First-principles data

Rb2Ge2O3 (R-3m) was studied in r²SCAN+rVV10, where its bulk elastic modulus equals 38 GPa.
Within HSE, La3Cu3BiSb3 (R3m, #160) is found to have a calculated electronic band gap of 0.0 eV.
Within r²SCAN, a (311)-oriented surface of BeAl2O4 (Fd-3m, #227) (remark: may be polar) is found to have a γ_surf of 2.0 J/m^2.
Sn3W4S14 (P312, #149) (spin-unpolarized) was studied in HSE06+D3, where its average volume per atom equals 20 A^3/atom.
A (11-20)-oriented surface of AlSb3 (P3m1, #156) was studied in r²SCAN+rVV10, where its γ_surf equals 0.6 J/m^2.
K2TlSb (Fm-3m, #225) (temperature: 300, bands: hse06, doping: 19) was studied in Boltzmann transport at a constant relaxation time (r²SCAN's bands fitted to HSE06's, with spin-orbit coupling), where its p-type Seebeck coefficient S (10¹⁹ cm⁻³, 300 K, CRTA) equals 477 uV/K, its hole conductivity effective mass at 300 K and a carrier concentration of 10¹⁹ cm⁻³ equals 0.38 m0, its p-type complexity factor N_v*K* at 300 K and p = 10¹⁹ cm⁻³ equals 36.0, its peak thermoelectric power factor (PF) for holes at 300 K with a constant relaxation time of 10 fs equals 90.7 μW/(cm K²), its best-axis power factor S²σ at optimal hole doping at 300 K for a relaxation time of 10 fs equals 90.7 μW/(cm K²) and its thermoelectric power factor (PF) anisotropy ratio, best/worst axis, with hole doping optimised for the best axis (T = 300 K) equals 1.0.
NiZnAl4 (P4/nbm, #125) was studied in r²SCAN, where its ΔE_f equals -0.2 eV/atom.
Within G₀W₀@r²SCAN, Au2Cd3 (Cmcm, #63) (start: r²SCAN) is found to have an inelastic lifetime τ of 2 eV electrons in the G0W0 approximation of 19.4 fs, a G0W0 electron inelastic mean free path at 2 eV of 21.3 nm, a G0W0 quasiparticle lifetime of holes 2 eV below the Fermi level of 13.8 fs, an inelastic mean free path (IMFP) of 2 eV holes from G₀W₀ of 15.0 nm and a G0W0 electron inelastic mean free path at 5 eV of 5.0 nm.
Within r²SCAN+rVV10, NdIrTe (F-43m) (remark: 4f levels left out) is found to have a calculated electronic band gap of 0.0 eV.
Within HSE06, on the structure from r²SCAN+U, Cr4Ti5GeO18 (P-1, #2) is found to have an electronic part of the relative permittivity (ε_el) of 5.28.
Cs2LiPO4 (Cmc21) was studied in r²SCAN, where its magnetic moment per atom equals 0.0 Bohr magnetons per atom.
Within r²SCAN, Ta2BeB2 (P4/mbm, #127) is found to have a ΔE_f of -0.5 eV/atom.
BaAg6Mg2Ge4O12 (C2/m, #12) was studied in r²SCAN, where its average volume per atom equals 13 A^3/atom.
Within r²SCAN+U, MgNiO2 (Fd-3m, #227) is found to have a largest local moment of 1.70 μ_B, a magnetization of 0.63 T and an energy gain of the FM state over the most stable alternative spin configuration of 1 meV per magnetic atom.
Within r²SCAN, CoRuSi3 (P-4c2, #116) is found to have a ΔE_f of -0.3 eV/atom.
LiZr2ON2 (I4/mmm, #139) was studied in r²SCAN, where its ΔE_f equals -2.2 eV/atom.
A (10-10)-oriented surface of wurtzite CdS was studied in r²SCAN+rVV10, where its γ_surf equals 0.5 J/m^2.
LiLaAlSbO6 (P312, #149) was studied in r²SCAN, where its ρ equals 5.52 g/cm^3, its E_hull (compound itself excluded from the hull) equals 46 meV per atom and its cohesive energy of the solid equals 5.56 eV/atom.
Within r²SCAN+rVV10, LuIn2S4 (Imma, #74) is found to have a ρ of 5.23 g/cm^3, an E_hull (compound itself excluded from the hull) of 95 meV per atom, a cohesive energy of the solid of 4.39 eV/atom and a DOS at E_F of 0.34 per eV per atom.
Within r²SCAN, SrBr3 (R-3c) is found to have a ΔE_f of -1.6 eV/atom.
Within r²SCAN+rVV10, a (12-30)-oriented surface of TlMo3Te3 (P63/m, #176) is found to have a γ_surf of 0.3 J/m^2.
Cu5Zn3FeS9 (P31m, #157) (wavelength: 555, thickness: 200) was studied in r²SCAN, where its lowest principal plasma energy equals 2.19 eV, its principal plasma energy ratio ħω_p,mid/ħω_p,max equals 1, its optical reflectivity at a wavelength of 555 nm equals 29 %, its localized surface plasmon resonance quality factor −ε_1/ε_2 at 555 nm equals 0.00, its CIELAB lightness equals 59 and its a* value equals -6.
Within r²SCAN+rVV10, CaLa2Te4 (I-42d, #122) is found to have a κ_lat along the a axis at 300 K from the phonon Boltzmann equation in r2SCAN of 0.98 W/(m K), a κ_L along b at 300 K (r2SCAN, phonon BTE) of 0.98 W/(m K), a phonon thermal conductivity along the c axis at 300 K from r2SCAN Boltzmann transport calculations of 1.01 W/(m K), a phonon mean free path at 50% cumulative lattice thermal conductivity at 300 K (BTE, r2SCAN) of 9.1 nm, a direction-averaged phonon thermal conductivity of the isotopically pure crystal at 300 K from the Boltzmann transport equation with r2SCAN of 1.00 W/(m K) and a four-phonon (4ph) share of scattering among the phonons responsible for heat transport at 300 K from the Peierls–Boltzmann equation in r2SCAN of 12.8 %.
A (001)-oriented surface of SnF4 (I4/mmm, #139) was studied in r²SCAN+rVV10, where its ionization energy equals 11.3 eV.
Cu3VTe4 (P-43m) was studied in HSE, where its magnetic moment per atom equals 0.0 Bohr magnetons per atom.
A (001)-oriented surface of Zr2OsPtSb2 (P-4m2, #115) was studied in r²SCAN, where its ionization energy equals 3.9 eV.
Within HSE, SrGa2S4 (Fddd, #70) is found to have an average volume per atom of 24 A^3/atom.
Within phonons at Γ and the response to a field (r²SCAN), OsSi2 (Cmce, #64) (temperature: 900, bands: hse06, carriers: electrons, doping: 19) is found to have a static dielectric constant used in AMSET of 30.2 and an effective PO phonon energy ħω_PO of 50 meV.
Ag2Nb3S5F (P63cm, #185) was studied in r²SCAN+rVV10, where its ρ equals 5.16 g/cm^3, its E_hull (compound itself excluded from the hull) equals 99 meV per atom and its cohesive energy of the solid equals 5.08 eV/atom.
Within DD-RSH-CAM with spin-orbit coupling, Ga19P7Se13 (Cm, #8) is found to have a calculated bandgap difference (lowest direct − fundamental, DD-RSH-CAM) of 0.00 eV.
Tm3O4F (C2/m) was studied in r²SCAN, where its ρ equals 8.72 g/cm^3.
Zn3MoO4 (P42/mmc, #131) was studied in r²SCAN+U, where its calculated volume deformation potential a_V of the bandgap equals -1.45 eV, its bandgap shift per unit pressure equals 10.2 meV per GPa, its calculated direct-gap volume deformation potential a_V equals -1.44 eV and its relative change in magnetic moments Δm/m at ΔV/V = +1% equals 0.50 %.